DFT results

| compound | case | theory | remark | fragmentation energy, N → 4 + 2 atoms, both fragments adsorbed [eV] |
|---|---|---|---|---|
| Ir_6 on α-cristobalite SiO2(101) with 4.9 Cl/nm² | lowest-lying isomer found, unreacted with the support | r2SCAN+rVV10 | this method missed its lab check; includes a change of depth between the clusters; rests on an intact structure that is metastable against reacting with the surface | 4.74 |